{"compound": "GaO", "space_group": "Pnnm", "system": "spin-restricted", "method": "r²SCAN+U", "mass density [g/cm3]": 4.81}
{"compound": "TbMnO₃", "space_group": "Pnma", "method": "DFT (r2SCAN)", "mass density [g/cm3]": 7.67, "energy relative to competing phases [meV/atom]": -39}
{"compound": "Sr2NdOsO6", "space_group": "C2/m", "method": "DFT (r2SCAN)", "mass density [g/cm3]": 6.90, "energy relative to competing phases [meV/atom]": 10}
{"compound": "MoMnC", "space_group": "P4/mmm", "method": "DFT (r2SCAN)", "mass density [g/cm3]": 7.48, "energy relative to competing phases [meV/atom]": 137, "cohesive energy E_c [eV per atom]": 5.47, "density of states at the Fermi level [per eV per atom]": 0.53}
{"compound": "LaVO3", "space_group": "Pnma", "method": "hybrid DFT (HSE06)", "mass density [g/cm3]": 6.56, "energy relative to competing phases [meV/atom]": -71}
{"compound": "Na₈ZnMn₂O₃F₈", "space_group": "P3m1", "method": "r²SCAN+U", "mass density [g/cm3]": 3.41, "energy relative to competing phases [meV/atom]": 26}
{"compound": "Zr₅GaBi₂", "space_group": "P4/mmm", "method": "r²SCAN+rVV10", "mass density [g/cm3]": 8.89, "energy relative to competing phases [meV/atom]": 270, "cohesive energy E_c [eV per atom]": 5.06, "density of states at the Fermi level [per eV per atom]": 0.72}
{"compound": "NaLiCuOF₂", "space_group": "P1", "method": "DFT (r2SCAN)", "mass density [g/cm3]": 4.03, "energy relative to competing phases [meV/atom]": 147, "cohesive energy E_c [eV per atom]": 4.01, "density of states at the Fermi level [per eV per atom]": 0.04}
{"compound": "NiMn₂Sb₂O₁₀", "space_group": "P4₂/mnm", "method": "r²SCAN+U", "mass density [g/cm3]": 6.11, "energy relative to competing phases [meV/atom]": 37}
{"compound": "Sr₂CrF₆", "space_group": "P4/mbm", "method": "r²SCAN+U", "mass density [g/cm3]": 3.70, "energy relative to competing phases [meV/atom]": 149}
{"compound": "TeO₃", "space_group": "Cmcm", "method": "r²SCAN+rVV10", "mass density [g/cm3]": 5.74, "cohesive energy E_c [eV per atom]": 3.65, "lab value": "TeO3 (R-3c): density 5.08 g/cm³ (288 to 298 K)"}
{"compound": "Cr₄GaC₂As", "space_group": "P6₃/mmc", "method": "DFT (r2SCAN)", "mass density [g/cm3]": 6.51, "energy relative to competing phases [meV/atom]": 72, "cohesive energy E_c [eV per atom]": 4.44, "density of states at the Fermi level [per eV per atom]": 0.39}
{"compound": "Ag3ZrNbS5", "space_group": "P3", "system": "no spin", "method": "r²SCAN+rVV10", "mass density [g/cm3]": 5.23, "cohesive energy E_c [eV per atom]": 4.67, "density of states at the Fermi level [per eV per atom]": 0.147}
{"compound": "CuCdO2", "space_group": "I41/a", "method": "DFT (r2SCAN)", "mass density [g/cm3]": 7.52, "energy relative to competing phases [meV/atom]": 135, "cohesive energy E_c [eV per atom]": 3.54}
{"compound": "CaMn2Co5", "space_group": "P-3m1", "method": "DFT (r2SCAN)", "mass density [g/cm3]": 5.88, "energy relative to competing phases [meV/atom]": 22, "cohesive energy E_c [eV per atom]": 4.11, "density of states at the Fermi level [per eV per atom]": 0.47}
{"compound": "Cu₅AlO₃S", "space_group": "P1̄", "method": "r²SCAN+rVV10", "mass density [g/cm3]": 5.80, "energy relative to competing phases [meV/atom]": 84, "cohesive energy E_c [eV per atom]": 4.70}
{"compound": "Sr₃YFeN₄", "space_group": "P6̄c2", "method": "DFT (r2SCAN)", "mass density [g/cm3]": 3.83, "energy relative to competing phases [meV/atom]": 339, "cohesive energy E_c [eV per atom]": 4.43, "density of states at the Fermi level [per eV per atom]": 0.10}
{"compound": "Ba₂Ni₃Ir₅", "space_group": "R3̄m", "method": "DFT (r2SCAN)", "mass density [g/cm3]": 13.41, "energy relative to competing phases [meV/atom]": 161, "cohesive energy E_c [eV per atom]": 5.43, "density of states at the Fermi level [per eV per atom]": 0.91}
{"compound": "YGe₃N₃", "space_group": "P3̄m1", "method": "DFT (r2SCAN)", "mass density [g/cm3]": 5.18, "energy relative to competing phases [meV/atom]": 337, "cohesive energy E_c [eV per atom]": 4.61, "density of states at the Fermi level [per eV per atom]": 0.24}
{"compound": "AuGaSiF₆", "space_group": "P1", "method": "DFT (r2SCAN)", "mass density [g/cm3]": 4.79, "energy relative to competing phases [meV/atom]": 49, "cohesive energy E_c [eV per atom]": 4.51, "density of states at the Fermi level [per eV per atom]": 0.05}
{"compound": "NiScO₃", "space_group": "Cmcm", "method": "r²SCAN+U", "mass density [g/cm3]": 4.71, "energy relative to competing phases [meV/atom]": 133, "density of states at the Fermi level [per eV per atom]": 0.04}
{"compound": "BiRu2O5", "space_group": "Pnn2", "method": "r²SCAN+rVV10", "mass density [g/cm3]": 8.35, "energy relative to competing phases [meV/atom]": 152, "cohesive energy E_c [eV per atom]": 4.85}
{"compound": "Mn₄Cu₂AlGe", "space_group": "I4mm", "method": "DFT (r2SCAN)", "mass density [g/cm3]": 6.90, "energy relative to competing phases [meV/atom]": 67, "cohesive energy E_c [eV per atom]": 3.65, "density of states at the Fermi level [per eV per atom]": 0.43}
{"compound": "Hf₃Se₄", "space_group": "Pnnm", "method": "r²SCAN+rVV10", "mass density [g/cm3]": 9.32, "energy relative to competing phases [meV/atom]": 58, "cohesive energy E_c [eV per atom]": 5.80, "density of states at the Fermi level [per eV per atom]": 0.37}